Calculated properties

1. rutile TiO2 with 2 Al for Ti and 1 O vacancy in 16 formula units, lowest arrangement found, (110) film at -2% biaxial strain, space group Fmm2, the ideal rutile cell's axes a ≤ b, single domain at 0 K and fixed strain: DFT (LDA) (remark: the same calculation in r2SCAN+rVV10 missed its lab check; the rutile cell can't hold a distortion that may lower it; for one orientation of the dopants; the cell is polar, so this may be a frozen ferroelectric's response; undoped rutile TiO2 comes out much too soft) orientationally averaged static dielectric constant 72.9, out-of-plane static κ 57.6, εa(0) 45.7, b-axis static dielectric constant 45.7, static k value in the c direction 127
2. CCHCHCC* on Rh(211): rev-vdW-DF2 sum of net atomic Bader charges over the adsorbate -0.83 e, adsorption-induced work function change at a coverage of one adsorbate per 1.07 nm² -0.35 eV, highest harmonic vibrational frequency of the adsorbate 3068 cm^-1
3. gas-phase dissociative electron attachment e⁻ + ZnMe(dmae) → ZnMe⁻ + dmae, dmae: 2-dimethylaminoethoxo: B2GP-PLYP-D3(BJ)//ωB97X-D3(BJ) (remark: not checked against measurements) 0 K thermochemical limit for the reaction 3.56 eV
4. gaseous Zr(SH)2, name: bis(sulfanyl)zirconium: binary-encounter-Bethe (BEB) theory on Hartree-Fock orbitals with an ωB97M-V threshold (remark: not checked against measurements; Hartree-Fock's electronic state may differ from DFT's; a ground state's spin is unsure) total electron impact ionisation cross-section at 50 eV 13.3 Å², total electron impact ionisation cross-section at 70 eV 13.3 Å², total electron impact ionisation cross-section at 100 eV 12.4 Å², total electron impact ionisation cross-section at 200 eV 9.24 Å², total electron impact ionisation cross-section at 500 eV 5.19 Å², total electron impact ionisation cross-section at 1000 eV 3.09 Å²
5. F in an interstitial site at the coincidence boundary between MoSi2(110) (tetragonal) and SiC(111) (3C polytype, Si-terminated), 1 solute per 0.71 nm², 4:9 surface unit cell match, twist angle 0.1°, SiC strain -2% and -2.3%: DFT (r2SCAN) (remark: not checked against measurements; an idealized interface, with no sites tried inside the SiC) energy to move a solute from an interstitial site in bulk MoSi2 to the MoSi2 fracture surface (negative if bound) -6.31 eV
6. alpha-quartz SiO2 (P3221), F on O's site next to Sn on Si's site, charge 0, spin 1/2, about C1 symmetry, nucleus: O with 2 Si at 1.62 to 1.63 Å, 3.15 Å from the atom with the most spin: r2SCAN on HSE06 geometries (remark: in a test radical the isotropic part was over 25% off the all-electron value) isotropic ¹⁷O hyperfine constant A_iso -21.5 MHz, anisotropic ¹⁷O hyperfine coupling constant b (A∥ = a + 2b) -3.69 MHz
7. (10-10) slab in vacuum with 6 cation layers cleaved from bulk wurtzite ZnO (space group P6_3mc), 2×1 cell, with 1 × (O replaced by 2 F) on each face per 34 Å² cell: r2SCAN+rVV10 (remark: not checked against measurements; the k-mesh can miss a band edge) average ionization potential of the two surfaces 7.12 eV, depth of the conduction band minimum below the vacuum level, averaged over both faces 5.63 eV, calculated energy band gap (counting any surface states) 1.49 eV
8. amorphous Al2O3, one H2 molecule, at one cell's lowest site, centred 2.08 Å from the nearest atom of the undisturbed glass, closest contact H to O 2.00 Å: r2SCAN on r2SCAN+rVV10 geometries (remark: not checked against measurements; a learned potential made the glass) gas insertion energy E_ins (w.r.t. the free gas, negative for binding) 0.29 eV